formula, space group, method, remark, result
NbCrCN, P3m1, PBEsol, doubtful: it includes the strain energy of another functional's geometry, formation energy -0.57 eV per atom
Na2SrV2O7, I4/mmm, PBE+U, -, largest spin moment on one atom 0.000 μB